Simulation summary

Crystal; Space group; System; Functional; Remark; Result
Ba4Ti3O10; Fmm2; Ti vacancy, site 8c at 0 0.14 0.49, in the growth that favours it most; r²SCAN with HSE06 band edges; further charges may be stable; formation energy with Fermi level at valence band top (charge -4) 9.87 eV
wurtzite beryllium oxide; P63mc, #186; Be_i diffusion, ion charge: 2, path: the easiest; HSE06 on a learned potential's paths; -; migration barrier 0.33 eV